Computed values

Calculations on a Pt substitutional on Zn (Pt_Zn) in zincblende ZnS (on 1 of 16 sublattice sites) with HSE06 (remark: doubtful: the run may have ended in a false, metastable or unconverged electronic or spin state) yield a computed largest energy gap near the Fermi level of 1.302 eV and a computed highest occupied to lowest unoccupied eigenvalue gap of 0.384 eV. Experimentally, undoped ZnS (zinc blende, F-43m) has a band gap of 3.68 eV (direct, bulk).